{"formula": "Rb2Co2O5", "sg": "R32", "xc": "r²SCAN+U", "formation energy [eV/atom]": -1.2}